## MoRu in #187, +1% uniaxial strain along [11-20]
DFT-PBEsol results
lattice parameter c: 4.394 Å
ρ: 11.39 g/cm³
average nearest-neighbor distance ⟨dNN⟩: 2.709 Å
shortest Mo–neighbor distance in the first coordination shell: 2.709 Å
longest Mo bond length in the first coordination shell: 2.768 Å
mean transverse strain ε_trans: -0.333 %

## InGaPAs in #160, +2.4% biaxial strain in the (0001) plane
DFT (LDA) results
remark: doubtful: the gap is so narrow that the bands may be crossed or inverted
calculated band-gap energy: 0.04 eV

## RuPtMn2 in F-43m, on the lattice of FePtMn2
DFT-PBEsol results
remark: doubtful
density of states N(E) averaged over approximately EF ± 0.2 eV: 1.429 states/eV per atom
average electron speed at the Fermi level: 2.614 10⁵ m/s
spin polarization P close to the Fermi level: 6.50 %
maximum site-projected spin moment: 2.403 μB

## TaV4WC6 in P-6, +1.6% biaxial strain in the (0001) plane
DFT (r2SCAN) results
cell volume per atom: 10.1 A^3/atom